Simulation summary

Task: estimate the DFT-r2SCAN result for ordered InP0.5As0.5 [R3m] ((0001) in-plane biaxial strain of +3%).
Answer: lowest zone-center optical phonon frequency (negative if imaginary) 39.82 cm⁻¹

Task: estimate the CHGNet 0.3.0 (machine-learned potential) result for A15 V3Pt [Pm-3n] (-1.5% uniaxial strain along [110]).
Answer: lowest zone-center optical phonon frequency (negative if imaginary) -54.00 cm⁻¹

Task: estimate the DFT-PBEsol result for cadmium gallium selenide [P-42m] (at the lattice parameters of ZnGa2Se4).
Answer: lowest zone-center optical phonon frequency (negative if imaginary) 54.87 cm⁻¹

Task: estimate the DFT-r2SCAN result for B2 LiPd (biaxially strained by +3% in the (111) plane, cell otherwise fixed).
Answer: lowest zone-center optical phonon frequency (negative if imaginary) 333.1 cm⁻¹

Task: estimate the DFT-r2SCAN result for K2TeBr4I2 [I4/m] ((001) in-plane biaxial strain of +1.5%).
Answer: lowest zone-center optical phonon frequency (negative if imaginary) 16.77 cm⁻¹, average electronic part of the relative permittivity 4.021, directionally averaged long-wavelength refractive index 2.005 and double refraction (ne − no) 0.178

Task: estimate the DFT-PBEsol result for Pb2ZnSe2Te [P-3m1] (at the lattice parameters of Pb2CdSe2Te).
Answer: lowest zone-center optical phonon frequency (negative if imaginary) -45.54 cm⁻¹

Q: What does DFT-r2SCAN give for rhombohedral barium bismuthate (-1.6% uniaxial strain parallel to [0001])?
A: The lowest zone-center optical phonon frequency (negative if imaginary) is 32.27 cm⁻¹.

Q: What does DFT-r2SCAN give for Zn6SeSTe4 [I222] (biaxially strained by -2.4% in the (010) plane, cell otherwise fixed)?
A: The lowest zone-center optical phonon frequency (negative if imaginary) is 48.35 cm⁻¹.

Task: estimate the rVV10 result for Sn2As2Te5 [P-3m1] ((0001) in-plane biaxial strain of -1%) (remark: doubtful).
Answer: lowest zone-center optical phonon frequency (negative if imaginary) -26.19 cm⁻¹

Task: estimate the DFT-PBEsol result for MgAg2GeSe4 [I-42m].
Answer: lowest zone-center optical phonon frequency (negative if imaginary) 31.37 cm⁻¹

Q: What does DFT-HSE06 give for the lanthanum manganese germanide LaMnGe [P4/nmm] (remark: doubtful)?
A: The lowest zone-center optical phonon frequency (negative if imaginary) is 94.11 cm⁻¹.

Task: estimate the DFT-r2SCAN result for cuprous oxide [Pn-3m] ((110) in-plane biaxial strain of +3%).
Answer: lowest zone-center optical phonon frequency (negative if imaginary) 66.69 cm⁻¹

Q: What does PBEsol+D3(BJ) give for GeBiTe3 [R-3]?
A: The lowest zone-center optical phonon frequency (negative if imaginary) is 36.22 cm⁻¹.

Task: estimate the PET-MAD-S 1.6 (machine-learned potential) result for ordered FrBa0.5Sr0.5F3 [Fm-3m] ((111) in-plane biaxial strain of -2%).
Answer: lowest zone-center optical phonon frequency (negative if imaginary) -33.24 cm⁻¹

Q: What does DFT-HSE06 give for the platinum palladium silicide PtPdSi [P4/nmm]?
A: The lowest zone-center optical phonon frequency (negative if imaginary) is 30.76 cm⁻¹.

Q: What does DFT-r2SCAN give for In3AlAs3Sb [Pmm2]?
A: The lowest zone-center optical phonon frequency (negative if imaginary) is 42.14 cm⁻¹.